First-principles data

crystal; symmetry; method; density of states within about 0.4 eV of the Fermi energy [states/eV per atom]
PbP; C2/m, No. 12; rVV10; 0.420